Simulation summary

Formula & Space group & Case & Theory & Result \\
\hline
La₃Al₅O₁₂ & Ia3̄d & - & DFT-HSE06 & calculated energy gap 5.20 eV \\
MnCo₃ & P6̄m2 & - & DFT-r2SCAN & ρλ figure of merit along the worst transport axis 13.6 ×10⁻¹⁶ Ω m²; spin polarization P of the electric current 76 % \\
FrNiPdF₅ & Imma & - & r²SCAN+U shifted to the HSE06 gap & refractive index along the a axis at 589 nm 1.64; index of refraction along b at a wavelength of 589 nm 1.69; real part of the refractive index for E ∥ c at 589 nm 1.70 \\
Li4Sm3DyTe8 & R-3m & - & r²SCAN+rVV10 & electron density-of-states effective mass 0.78 m_e; effective density of states in the conduction band at room temperature 1.7e+19 cm⁻³; CB1–CB2 separation 0.01 eV; effective mass (holes) 0.54 m_e; density of states effective mass of holes 1.2 m_e; NV (300 K) 3.3e+19 cm⁻³ \\
LaCu₂GeSi & I4mm & - & DFT-r2SCAN & N(EF) 0.29 per eV per atom \\
cattierite (CoS₂) & - & - & DFT-r2SCAN & electric field gradient Vzz at Co -1.85 ×10²¹ V/m²; ηQ(Co) 0.00; absolute value of the nuclear quadrupole coupling constant of cobalt 18.8 MHz; highest zero-field quadrupole resonance frequency of the Co nuclei 4.02 MHz; electric field gradient Vzz at S 17.2 ×10²¹ V/m²; ηQ(S) 0.00 \\
Tl2MoBr4Cl2 & C2/m & - & r²SCAN+U+rVV10 & energy offset ΔE to the next same-spin valence band 0.02 eV \\
C₇H₈N₂O₂ & Cc & - & r²SCAN+rVV10 & nearest-neighbour H–N distance 1.01 Å; nearest-neighbour C–H distance 1.08 Å; nearest-neighbour O–N distance 1.25 Å; nearest-neighbour C–N distance 1.34 Å; dNN(C–C) 1.37 Å \\
Sc₃Ga₅ & Cmcm & - & DFT-r2SCAN & N(EF) 0.45 per eV per atom \\
Ba₆Hf₅S₁₆ & I4/mmm & - & r²SCAN+rVV10 & effective mass of electrons in the (001) plane 0.19 m_e \\
PbOs(PO4)2 & C2/m & 189Os Mössbauer spectrum & DFT-r2SCAN & Os isomer shift relative to a ¹⁸⁹Ir source 1.30 mm/s \\
TlAgCeBr₆ & P3̄1c & - & r²SCAN+rVV10 & absolute value of the nuclear quadrupole coupling constant of bromine 75.5 MHz; highest zero-field quadrupole resonance frequency of the Br nuclei 39.2 MHz \\
Cu₃MgNi₄O₁₂ & Im3̄ & - & r²SCAN+U & electric field gradient Vzz at Cu -11.8 ×10²¹ V/m²; ηQ(Cu) 0.25; absolute value of the nuclear quadrupole coupling constant of copper 62.6 MHz; highest zero-field quadrupole resonance frequency of the Cu nuclei 31.6 MHz; electric field gradient Vzz at Mg 0.00 ×10²¹ V/m²; electric field gradient Vzz at Ni -1.77 ×10²¹ V/m² \\
Am₃AsSe₂ & Immm & - & r²SCAN+rVV10 & nearest-neighbour Am–As distance 2.96 Å; nearest-neighbour Am–Se distance 2.98 Å \\
Ba₂GeO₂S₂ & P2₁/m & - & DFT-r2SCAN & K0 44 GPa \\
YPd₂Zn₂ & P2₁/m & - & DFT-r2SCAN & C44 26.0 GPa; C55 23.0 GPa; C66 19.3 GPa; C15 -4.2 GPa; C25 13.2 GPa; C35 -10.2 GPa \\